| Crystal | Symmetry | lab value | Method | Result |
|---|---|---|---|---|
| KOCN | Ima2 | - | r²SCAN | density 2.11 g/cm³; cohesive energy 5.11 eV/atom |
| β-GeS2 | - | density = 2.89 g/cm³ (high-temperature form, single crystal, measured density); GeS2 (phase not stated): cohesive energy = 3.63 eV per atom (heats of formation) | r2SCAN+rVV10 | density 2.93 g/cm³; energy above competing phases 8 meV/atom; cohesive energy 3.80 eV/atom |
| Re2Pt | P63/mmc | - | r²SCAN | density 21.20 g/cm³; energy above competing phases 131 meV/atom; cohesive energy 7.03 eV/atom; states at Fermi level 0.57 per eV per atom |
| Ra2Pb(BO3)2 | C2/m | - | r²SCAN | density 7.48 g/cm³; energy above competing phases 17 meV/atom; cohesive energy 5.77 eV/atom |
| BiScKr2F6 | Fm-3m | - | r²SCAN | density 5.30 g/cm³; energy above competing phases 135 meV/atom; cohesive energy 3.78 eV/atom |
| Li2MgSnS4 | I-4 | - | r²SCAN | density 2.66 g/cm³; energy above competing phases -10 meV/atom; cohesive energy 3.71 eV/atom |
| NbO2(ClO2) | Cc | - | r2SCAN+rVV10 | density 3.61 g/cm³; energy above competing phases 250 meV/atom; cohesive energy 4.76 eV/atom |
| KBa4Bi3O | I4/mcm | - | r2SCAN+rVV10 | density 6.06 g/cm³; energy above competing phases -35 meV/atom; cohesive energy 3.75 eV/atom |
| RaCaSb | I4/mmm | - | GGA-PBEsol | density 5.66 g/cm³; states at Fermi level 0.38 per eV per atom |
| PtCd3 | P4/mmm | - | r²SCAN | density 11.94 g/cm³; energy above competing phases 76 meV/atom; cohesive energy 2.45 eV/atom; states at Fermi level 0.29 per eV per atom |
| AgNbO3 | R3c | AgNbO3 (phase not stated): density = 6.8 g/cm³ (theoretical (X-ray) density) | r2SCAN+rVV10 | density 6.82 g/cm³; energy above competing phases -6 meV/atom; cohesive energy 5.82 eV/atom |
| TiNbCu2Ga4 | I4/mmm | - | r2SCAN+rVV10 | density 7.92 g/cm³; energy above competing phases 6 meV/atom; cohesive energy 4.38 eV/atom; states at Fermi level 0.32 per eV per atom |
| BiThTe | I4/mmm | - | r2SCAN+rVV10 | density 10.16 g/cm³; cohesive energy 4.86 eV/atom; states at Fermi level 0.528 per eV per atom |
| Sr2Nb2O7 | Cmc21 | density = 5.206 g/cm³ (from XRD lattice parameters) | r²SCAN | density 5.15 g/cm³; energy above competing phases -9 meV/atom; cohesive energy 6.50 eV/atom |
| ordered SrZr0.5Ti0.5O3 | P4/mmm | - | r²SCAN | density 5.18 g/cm³; energy above competing phases 49 meV/atom; cohesive energy 6.57 eV/atom |
| Rb2CdCl2F2 | I4/mmm | - | r2SCAN+rVV10 | density 4.03 g/cm³; energy above competing phases -13 meV/atom; cohesive energy 3.48 eV/atom |
| TiNbP4 | Cm | - | r²SCAN | density 4.65 g/cm³; energy above competing phases 97 meV/atom; cohesive energy 4.84 eV/atom; states at Fermi level 0.40 per eV per atom |
| Li2ZnSi2 | I41/amd | - | r²SCAN | density 3.03 g/cm³; cohesive energy 2.99 eV/atom; states at Fermi level 0.057 per eV per atom |
| ScB3C3 | P6322 | - | r2SCAN+rVV10 | density 2.63 g/cm³; cohesive energy 6.92 eV/atom; states at Fermi level 0.085 per eV per atom |
| CaMgTi2O6 | R3 | - | r²SCAN | density 3.84 g/cm³; energy above competing phases 33 meV/atom; cohesive energy 6.33 eV/atom |
| CsTlGe2I6 | R3 | - | r2SCAN+rVV10 | density 5.02 g/cm³; energy above competing phases 31 meV/atom; cohesive energy 2.67 eV/atom |
| Y2PaBH4 | R3m | - | r²SCAN | density 6.41 g/cm³; cohesive energy 4.33 eV/atom; states at Fermi level 0.336 per eV per atom |
| Sr2PbO3 | C2 | - | r2SCAN+rVV10 | density 6.86 g/cm³; energy above competing phases 20 meV/atom; cohesive energy 5.02 eV/atom |
| KSrTiNbO6 | F-43m | - | r2SCAN+rVV10 | density 4.92 g/cm³; energy above competing phases 18 meV/atom; cohesive energy 6.33 eV/atom |
| Bi5F | I-4m2 | - | r2SCAN+rVV10 | density 10.04 g/cm³; energy above competing phases 214 meV/atom; cohesive energy 2.65 eV/atom; states at Fermi level 0.40 per eV per atom |
| CsBaIrH6 | P63mc | - | r²SCAN | density 5.64 g/cm³; energy above competing phases -5 meV/atom; cohesive energy 3.24 eV/atom |
| Cs2PtF4 | P4/mmm | - | r2SCAN+rVV10 | density 5.39 g/cm³; energy above competing phases 67 meV/atom; cohesive energy 3.94 eV/atom |
| RhSn3PO4 | R3 | - | r2SCAN+rVV10 | density 6.75 g/cm³; energy above competing phases -12 meV/atom; cohesive energy 5.07 eV/atom |
| LiZnSiPN4 | I-4 | - | r2SCAN+rVV10 | density 4.04 g/cm³; energy above competing phases 12 meV/atom; cohesive energy 4.86 eV/atom |
| Sc2ZrNbN4 | P4/mmm | - | r²SCAN | density 6.07 g/cm³; energy above competing phases 94 meV/atom; cohesive energy 6.81 eV/atom; states at Fermi level 0.30 per eV per atom |
| cubic Laves phase ScIr2 | - | - | r²SCAN | density 14.27 g/cm³; energy above competing phases 37 meV/atom; states at Fermi level 0.59 per eV per atom |
| CaTaO2N | Pmc21 | - | r²SCAN | density 7.23 g/cm³; energy above competing phases 1 meV/atom; cohesive energy 6.75 eV/atom |